Relaxed structures from a DFT study of CoCp(CO)2 adsorbed on Si(110), with one H on each top Si atom

They can include metastable forms and reference structures, such as a clean host or a free molecule. Learned potentials proposed many of the starting structures, and made any amorphous part.

A slab (C7CoH29O2Si60), relaxed in r2SCAN+rVV10 with the first 24 atoms held:
99
Lattice="11.531 0 0 0 10.8715 0 0 0 31" pbc="T T F"
H 0 0.874 5
H 3.844 0.874 5
H 7.687 0.874 5
H 1.922 3.203 5
H 5.766 3.203 5
H 9.609 3.203 5
H 0 6.309 5
H 3.844 6.309 5
H 7.687 6.309 5
H 1.922 8.639 5
H 5.766 8.639 5
H 9.609 8.639 5
Si 0 0 6.214
Si 3.844 0 6.214
Si 7.687 0 6.214
Si 1.922 4.077 6.214
Si 5.766 4.077 6.214
Si 9.609 4.077 6.214
Si 0 5.436 6.214
Si 3.844 5.436 6.214
Si 7.687 5.436 6.214
Si 1.922 9.513 6.214
Si 5.766 9.513 6.214
Si 9.609 9.513 6.214
Si 0 1.358 8.13
Si 3.844 1.359 8.129
Si 7.688 1.359 8.129
Si 1.921 2.717 8.127
Si 5.766 2.717 8.126
Si 9.609 2.717 8.129
Si 0 6.796 8.129
Si 3.844 6.796 8.128
Si 7.688 6.796 8.129
Si 1.922 8.155 8.129
Si 5.766 8.154 8.128
Si 9.609 8.155 8.129
Si 3.845 0 10.049
Si 7.687 0.001 10.05
Si 1.921 4.079 10.044
Si 5.766 4.079 10.041
Si 9.609 4.078 10.047
Si -0.001 5.437 10.048
Si 3.844 5.436 10.046
Si 7.688 5.437 10.048
Si 5.766 9.511 10.049
Si 9.608 9.512 10.05
Si -0.001 -0.001 10.05
Si 1.923 9.512 10.05
Si 3.847 1.364 11.966
Si 7.687 1.364 11.968
Si 11.529 1.361 11.969
Si 1.922 2.718 11.961
Si 5.767 2.727 11.961
Si 9.608 2.724 11.97
Si 3.845 6.787 11.971
Si 7.686 6.788 11.973
Si 11.529 6.798 11.968
Si 1.925 8.15 11.97
Si 5.766 8.15 11.967
Si 9.605 8.154 11.97
Si 1.917 4.087 13.868
Si 5.769 4.08 13.882
Si 9.608 4.083 13.889
Si 3.846 5.423 13.889
Si 7.687 5.428 13.893
Si 11.527 5.429 13.877
Si 1.923 9.522 13.878
Si 5.768 9.518 13.876
Si 9.607 9.524 13.88
Si 0 10.864 13.879
Si 3.847 10.861 13.872
Si 7.685 10.867 13.879
H 0.004 0.864 15.094
H 3.846 0.859 15.09
H 7.683 0.868 15.094
H 1.893 3.201 15.073
H 5.779 3.164 15.061
H 9.624 3.198 15.091
H 0.009 6.301 15.094
H 3.834 6.315 15.087
H 7.679 6.318 15.093
H 5.765 8.645 15.087
H 1.927 8.652 15.095
H 9.607 8.652 15.094
H 3.752 2.789 16.54
H 2.428 5.049 17.15
O 7.823 4.179 17.283
C 3.768 3.308 17.485
C 6.739 4.435 17.576
O 5.505 7.617 17.579
C 5.354 6.489 17.748
C 3.076 4.488 17.806
Co 5.128 4.811 18.022
C 4.548 2.942 18.633
H 5.213 2.093 18.689
C 3.405 4.843 19.164
C 4.285 3.868 19.685
H 3.04 5.713 19.687
H 4.711 3.85 20.675

A slab (C7CoH29O2Si60), relaxed in r2SCAN+rVV10 with the first 24 atoms held:
99
Lattice="11.531 0 0 0 10.8715 0 0 0 31" pbc="T T F"
H 0 0.874 5
H 3.844 0.874 5
H 7.687 0.874 5
H 1.922 3.203 5
H 5.766 3.203 5
H 9.609 3.203 5
H 0 6.309 5
H 3.844 6.309 5
H 7.687 6.309 5
H 1.922 8.639 5
H 5.766 8.639 5
H 9.609 8.639 5
Si 0 0 6.214
Si 3.844 0 6.214
Si 7.687 0 6.214
Si 1.922 4.077 6.214
Si 5.766 4.077 6.214
Si 9.609 4.077 6.214
Si 0 5.436 6.214
Si 3.844 5.436 6.214
Si 7.687 5.436 6.214
Si 1.922 9.513 6.214
Si 5.766 9.513 6.214
Si 9.609 9.513 6.214
Si 0 1.361 8.127
Si 3.844 1.36 8.129
Si 7.687 1.36 8.129
Si 1.922 2.719 8.129
Si 5.766 2.719 8.129
Si 9.608 2.718 8.128
Si 0 6.795 8.129
Si 3.844 6.794 8.13
Si 7.687 6.795 8.129
Si 1.922 8.153 8.127
Si 5.765 8.154 8.129
Si 9.609 8.153 8.126
Si -0.001 0 10.044
Si 3.844 0.002 10.049
Si 7.686 0.001 10.048
Si 9.608 4.075 10.048
Si 7.687 5.437 10.05
Si 11.53 5.435 10.048
Si 1.922 9.514 10.044
Si 5.765 9.513 10.048
Si 9.608 9.514 10.041
Si 1.921 4.077 10.05
Si 5.767 4.076 10.05
Si 3.844 5.435 10.05
Si 3.845 1.361 11.969
Si 7.688 1.352 11.975
Si 11.529 1.352 11.968
Si 1.919 2.715 11.969
Si 5.769 2.717 11.971
Si 9.608 2.715 11.966
Si 3.845 6.797 11.969
Si 7.687 6.799 11.968
Si 11.527 6.799 11.965
Si 1.921 8.153 11.961
Si 5.766 8.159 11.97
Si 9.607 8.162 11.962
Si 1.92 4.086 13.878
Si 5.767 4.088 13.88
Si 9.606 4.082 13.876
Si 3.843 5.428 13.879
Si 7.689 5.432 13.879
Si 11.527 5.426 13.871
Si 1.924 9.522 13.868
Si 5.766 9.518 13.889
Si 9.607 9.516 13.883
Si 3.846 10.864 13.878
Si 7.688 10.862 13.894
Si 11.528 10.861 13.885
H 0.007 0.884 15.083
H 3.833 0.863 15.095
H 7.695 0.88 15.096
H 1.916 3.216 15.095
H 5.768 3.216 15.095
H 9.61 3.209 15.086
H 3.839 6.3 15.094
H 7.692 6.304 15.094
H 11.528 6.296 15.089
H 1.941 8.636 15.074
H 5.75 8.633 15.091
H 9.604 8.601 15.063
H 0.066 8.174 16.629
H 1.397 10.474 17.046
O 7.586 9.556 17.278
C 0.08 8.753 17.539
O 9.786 2.197 17.579
C 8.66 9.847 17.573
C 9.975 1.075 17.747
C 0.775 9.954 17.757
Co 10.256 10.277 18.026
C 10.876 8.455 18.738
H 10.223 7.606 18.872
C 0.484 10.397 19.098
H 0.857 0.431 19.549
C 11.164 9.448 19.715
H 10.773 9.493 20.718

A slab (C7CoH29O2Si60), relaxed in r2SCAN+rVV10 with the first 24 atoms held:
99
Lattice="11.531 0 0 0 10.8715 0 0 0 31" pbc="T T F"
H 0 0.874 5
H 3.844 0.874 5
H 7.687 0.874 5
H 1.922 3.203 5
H 5.766 3.203 5
H 9.609 3.203 5
H 0 6.309 5
H 3.844 6.309 5
H 7.687 6.309 5
H 1.922 8.639 5
H 5.766 8.639 5
H 9.609 8.639 5
Si 0 0 6.214
Si 3.844 0 6.214
Si 7.687 0 6.214
Si 1.922 4.077 6.214
Si 5.766 4.077 6.214
Si 9.609 4.077 6.214
Si 0 5.436 6.214
Si 3.844 5.436 6.214
Si 7.687 5.436 6.214
Si 1.922 9.513 6.214
Si 5.766 9.513 6.214
Si 9.609 9.513 6.214
Si 0 1.359 8.129
Si 3.844 1.359 8.129
Si 7.687 1.36 8.127
Si 1.922 2.717 8.129
Si 5.765 2.718 8.128
Si 9.609 2.718 8.128
Si 0 6.796 8.128
Si 3.843 6.796 8.128
Si 7.687 6.795 8.129
Si 1.922 8.155 8.129
Si 5.766 8.154 8.129
Si 9.609 8.154 8.129
Si 3.845 0 10.05
Si 7.687 0.001 10.044
Si 11.53 0 10.05
Si 1.922 4.076 10.048
Si 5.765 4.078 10.046
Si 9.61 4.078 10.046
Si 0.001 5.436 10.045
Si 3.843 5.436 10.046
Si 7.687 5.436 10.048
Si 1.922 9.514 10.049
Si 5.767 9.512 10.05
Si 9.608 9.512 10.05
Si 3.845 1.362 11.968
Si 7.687 1.366 11.958
Si 11.529 1.362 11.968
Si 1.922 2.719 11.969
Si 5.765 2.725 11.969
Si 9.61 2.725 11.969
Si 0.001 6.793 11.965
Si 3.843 6.792 11.967
Si 7.687 6.785 11.974
Si 5.767 8.148 11.968
Si 9.607 8.149 11.969
Si 1.922 8.154 11.968
Si 1.922 4.088 13.878
Si 5.761 4.086 13.886
Si 9.615 4.089 13.885
Si 0.004 5.434 13.88
Si 3.841 5.432 13.882
Si 7.687 5.423 13.895
Si 1.921 9.521 13.88
Si 5.765 9.517 13.878
Si 9.608 9.518 13.879
Si 3.845 10.863 13.877
Si 7.686 10.861 13.858
Si 11.529 10.863 13.877
H 3.85 0.863 15.094
H 7.683 0.88 15.059
H 11.525 0.864 15.094
H 1.921 3.213 15.091
H 5.752 3.194 15.085
H 9.628 3.2 15.086
H 0.016 6.319 15.082
H 3.83 6.318 15.084
H 7.686 6.32 15.089
H 1.922 8.651 15.096
H 5.773 8.65 15.097
H 9.601 8.651 15.098
H 9.063 1.487 16.913
H 6.377 1.46 17.021
O 5.604 5.526 17.278
O 9.76 5.645 17.272
C 6.462 4.816 17.57
C 8.944 4.888 17.567
C 8.45 1.81 17.739
C 7.047 1.796 17.797
Co 7.736 3.76 18.02
C 8.93 2.384 18.968
C 6.654 2.354 19.065
H 9.968 2.553 19.212
H 5.636 2.497 19.393
C 7.82 2.678 19.804
H 7.856 3.106 20.792

A slab (C7CoH29O2Si60), relaxed in r2SCAN+rVV10 with the first 24 atoms held:
99
Lattice="11.531 0 0 0 10.8715 0 0 0 31" pbc="T T F"
H 0 0.874 5
H 3.844 0.874 5
H 7.687 0.874 5
H 1.922 3.203 5
H 5.766 3.203 5
H 9.609 3.203 5
H 0 6.309 5
H 3.844 6.309 5
H 7.687 6.309 5
H 1.922 8.639 5
H 5.766 8.639 5
H 9.609 8.639 5
Si 0 0 6.214
Si 3.844 0 6.214
Si 7.687 0 6.214
Si 1.922 4.077 6.214
Si 5.766 4.077 6.214
Si 9.609 4.077 6.214
Si 0 5.436 6.214
Si 3.844 5.436 6.214
Si 7.687 5.436 6.214
Si 1.922 9.513 6.214
Si 5.766 9.513 6.214
Si 9.609 9.513 6.214
Si 0.001 1.358 8.13
Si 3.844 1.359 8.129
Si 7.688 1.359 8.129
Si 1.923 2.718 8.129
Si 5.766 2.717 8.127
Si 9.611 2.717 8.127
Si 0.001 6.796 8.129
Si 3.844 6.796 8.129
Si 7.688 6.797 8.127
Si 1.923 8.155 8.129
Si 5.766 8.154 8.128
Si 9.61 8.155 8.129
Si 7.688 0 10.049
Si 1.923 4.078 10.048
Si 5.766 4.079 10.042
Si 9.611 4.079 10.043
Si 0.003 5.438 10.048
Si 3.845 5.437 10.048
Si 7.689 5.436 10.043
Si 5.766 9.512 10.048
Si 0.003 0 10.05
Si 3.846 0.002 10.05
Si 1.925 9.512 10.05
Si 9.61 9.513 10.05
Si 0.005 1.362 11.969
Si 3.846 1.364 11.969
Si 7.686 1.364 11.966
Si 1.925 2.725 11.972
Si 5.767 2.728 11.963
Si 9.611 2.717 11.959
Si 0.004 6.798 11.969
Si 3.847 6.788 11.974
Si 7.688 6.789 11.966
Si 1.928 8.154 11.971
Si 5.767 8.151 11.966
Si 9.609 8.151 11.969
Si 1.927 4.084 13.891
Si 5.768 4.082 13.885
Si 9.616 4.087 13.865
Si 0.006 5.429 13.878
Si 3.848 5.428 13.894
Si 7.689 5.427 13.883
Si 1.926 9.524 13.88
Si 5.765 9.519 13.875
Si 9.61 9.522 13.878
Si 0.002 10.864 13.879
Si 3.848 10.868 13.88
Si 7.686 10.862 13.873
H 3.852 0.868 15.095
H 7.687 0.861 15.09
H 11.529 0.865 15.094
H 1.913 3.201 15.095
H 5.767 3.17 15.067
H 9.634 3.2 15.069
H 3.855 6.319 15.094
H 7.702 6.323 15.079
H 11.522 6.3 15.095
H 5.768 8.644 15.085
H 1.926 8.652 15.095
H 9.606 8.652 15.095
H 7.816 2.788 16.632
H 9.169 5.085 16.998
O 3.835 4.187 17.31
C 7.851 3.376 17.535
C 4.912 4.48 17.595
O 6.046 7.703 17.579
C 8.557 4.575 17.727
C 6.231 6.58 17.75
Co 6.513 4.912 18.03
C 7.138 3.094 18.751
H 6.483 2.251 18.907
C 8.291 5.035 19.067
H 8.678 5.944 19.501
C 7.448 4.098 19.712
H 7.077 4.155 20.722

A slab (C7CoH29O2Si60), relaxed in r2SCAN+rVV10 with the first 24 atoms held:
99
Lattice="11.531 0 0 0 10.8715 0 0 0 31" pbc="T T F"
H 0 0.874 5
H 3.844 0.874 5
H 7.687 0.874 5
H 1.922 3.203 5
H 5.766 3.203 5
H 9.609 3.203 5
H 0 6.309 5
H 3.844 6.309 5
H 7.687 6.309 5
H 1.922 8.639 5
H 5.766 8.639 5
H 9.609 8.639 5
Si 0 0 6.214
Si 3.844 0 6.214
Si 7.687 0 6.214
Si 1.922 4.077 6.214
Si 5.766 4.077 6.214
Si 9.609 4.077 6.214
Si 0 5.436 6.214
Si 3.844 5.436 6.214
Si 7.687 5.436 6.214
Si 1.922 9.513 6.214
Si 5.766 9.513 6.214
Si 9.609 9.513 6.214
Si -0.001 1.359 8.129
Si 3.844 1.358 8.13
Si 7.687 1.36 8.127
Si 1.921 2.717 8.129
Si 5.765 2.718 8.128
Si 9.609 2.718 8.128
Si 0 6.796 8.128
Si 3.843 6.796 8.127
Si 7.687 6.795 8.129
Si 1.921 8.155 8.129
Si 5.765 8.154 8.129
Si 9.609 8.154 8.129
Si 3.844 -0.001 10.05
Si 7.686 0 10.044
Si 11.529 0 10.049
Si 1.921 4.076 10.048
Si 5.764 4.078 10.046
Si 9.609 4.078 10.046
Si 0 5.436 10.046
Si 3.842 5.436 10.045
Si 7.686 5.436 10.048
Si 1.92 9.514 10.049
Si 9.607 9.511 10.05
Si 5.766 9.511 10.05
Si 3.844 1.362 11.968
Si 7.686 1.366 11.957
Si 11.528 1.362 11.968
Si 1.92 2.719 11.969
Si 5.763 2.725 11.968
Si 9.608 2.725 11.968
Si -0.001 6.791 11.968
Si 3.841 6.794 11.964
Si 7.686 6.784 11.975
Si 5.766 8.149 11.969
Si 9.607 8.147 11.968
Si 1.92 8.154 11.968
Si 1.92 4.088 13.878
Si 5.756 4.09 13.883
Si 9.611 4.083 13.886
Si 3.837 5.435 13.878
Si 7.686 5.422 13.895
Si 11.53 5.43 13.884
Si 1.921 9.521 13.88
Si 5.766 9.518 13.88
Si 9.608 9.517 13.877
Si 3.845 10.863 13.877
Si 7.687 10.861 13.858
Si 11.529 10.863 13.877
H 3.848 0.864 15.094
H 7.691 0.88 15.059
H 11.524 0.863 15.094
H 1.924 3.213 15.091
H 5.741 3.201 15.084
H 9.618 3.188 15.084
H 0.009 6.315 15.087
H 3.825 6.32 15.08
H 7.689 6.318 15.09
H 1.921 8.651 15.096
H 5.773 8.65 15.098
H 9.601 8.651 15.097
H 6.212 1.498 16.852
H 8.889 1.414 17.084
O 9.748 5.42 17.289
O 5.602 5.716 17.27
C 8.86 4.746 17.576
C 6.383 4.924 17.565
C 6.792 1.81 17.705
C 8.191 1.765 17.828
Co 7.541 3.744 18.018
C 6.271 2.398 18.909
C 8.54 2.312 19.115
H 5.228 2.593 19.106
H 9.544 2.431 19.489
C 7.35 2.666 19.797
H 7.279 3.096 20.782

A slab (C7CoH29O2Si60), relaxed in r2SCAN+rVV10 with the first 24 atoms held:
99
Lattice="11.531 0 0 0 10.8715 0 0 0 31" pbc="T T F"
H 0 0.874 5
H 3.844 0.874 5
H 7.687 0.874 5
H 1.922 3.203 5
H 5.766 3.203 5
H 9.609 3.203 5
H 0 6.309 5
H 3.844 6.309 5
H 7.687 6.309 5
H 1.922 8.639 5
H 5.766 8.639 5
H 9.609 8.639 5
Si 0 0 6.214
Si 3.844 0 6.214
Si 7.687 0 6.214
Si 1.922 4.077 6.214
Si 5.766 4.077 6.214
Si 9.609 4.077 6.214
Si 0 5.436 6.214
Si 3.844 5.436 6.214
Si 7.687 5.436 6.214
Si 1.922 9.513 6.214
Si 5.766 9.513 6.214
Si 9.609 9.513 6.214
Si 0 1.36 8.129
Si 3.844 1.36 8.128
Si 7.688 1.36 8.129
Si 1.922 2.719 8.129
Si 5.766 2.718 8.128
Si 9.61 2.719 8.129
Si 0 6.793 8.13
Si 3.844 6.795 8.129
Si 7.688 6.794 8.129
Si 1.922 8.153 8.128
Si 5.766 8.152 8.126
Si 9.61 8.153 8.129
Si 0 0.001 10.049
Si 3.845 0 10.045
Si 7.689 0 10.048
Si 5.767 4.075 10.048
Si 9.608 4.076 10.05
Si 3.845 5.435 10.048
Si 7.688 5.436 10.05
Si 1.922 9.514 10.044
Si 5.767 9.514 10.041
Si 9.61 9.513 10.047
Si 1.923 4.076 10.05
Si 0 5.434 10.05
Si -0.001 1.361 11.969
Si 3.846 1.35 11.97
Si 7.687 1.351 11.974
Si 1.925 2.714 11.97
Si 5.767 2.713 11.967
Si 9.606 2.717 11.971
Si -0.001 6.796 11.969
Si 3.848 6.798 11.965
Si 7.688 6.798 11.968
Si 1.923 8.152 11.961
Si 5.768 8.162 11.961
Si 9.609 8.159 11.969
Si 1.924 4.085 13.878
Si 5.769 4.081 13.876
Si 9.608 4.088 13.88
Si 0.001 5.427 13.879
Si 3.848 5.424 13.871
Si 7.686 5.431 13.879
Si 1.919 9.521 13.869
Si 5.77 9.514 13.882
Si 9.61 9.517 13.888
Si 3.847 10.857 13.889
Si 7.688 10.861 13.893
Si 11.529 10.863 13.878
H 0.01 0.863 15.095
H 3.835 0.879 15.087
H 7.681 0.88 15.094
H 1.928 3.215 15.094
H 5.766 3.208 15.087
H 9.608 3.215 15.095
H 0.005 6.299 15.094
H 3.848 6.294 15.088
H 7.683 6.303 15.094
H 1.898 8.636 15.075
H 5.779 8.598 15.06
H 9.626 8.631 15.09
H 3.784 8.152 16.562
H 2.445 10.412 17.14
O 7.843 9.582 17.283
C 3.795 8.684 17.5
O 5.509 2.137 17.568
C 6.758 9.832 17.575
C 5.364 1.008 17.739
C 3.095 9.864 17.804
Co 5.146 10.202 18.02
H 5.244 7.493 18.724
C 4.574 8.337 18.654
C 3.421 10.239 19.158
H 3.051 0.244 19.667
C 4.305 9.275 19.694
H 4.731 9.273 20.684
